{"formula": "free-standing ZrO₂ slab (parent phase: polar orthorhombic Pca21, orientation: (100), cation layers: 6)", "case": "spontaneous polarization along c, 1×2 cell, bare surfaces, co-doped with 1 Al (on Zr) and 1 F (on O) per 51 Å², dopants in the subsurface (second) cation plane", "xc": "LDA on r2SCAN+rVV10 geometries", "remark": "not checked against measurements", "solution energy (taking up corundum and HF and giving off monoclinic ZrO2 and H2O) [eV per Al]": -0.805, "change on doping in the vacuum-level step (face near the dopants minus far face) [eV]": 0.30}
{"formula": "a free-standing (110) film of 6 cation layers cut from rutile (P42/mnm) SnO2", "case": "2×1 cell, bare, doped with 2 Al for Sn and 1 O vacancy per 43 Å² cell, dopants in the outermost cation layer", "xc": "one-shot HSE06 on r2SCAN+rVV10 orbitals and geometries", "remark": "not checked against measurements", "solution energy (taking up corundum and giving off rutile SnO2) [eV per Al]": 0.740}
{"formula": "free-standing (1̄11) slab of monoclinic (P21/c) HfO₂ with 6 cation layers", "case": "with 2 H2O taken up on each face, doped with 1 Al for Hf and 1 interstitial H per 44 Å² cell, dopants in the second cation layer", "xc": "LDA on r2SCAN+rVV10 geometries", "remark": "not checked against measurements", "solution energy (taking up corundum and H2O and giving off monoclinic HfO2) [eV per Al]": 0.748}